Calculated properties

Hf₅TaFe₆ (space group Cmmm) | r2SCAN | states at the Fermi level per eV per atom of its element (Hf 5d) 0.25 | states at the Fermi level per eV per atom of its element (Ta 5d) 0.29 | states at the Fermi level per eV per atom of its element (Fe 3d) 0.30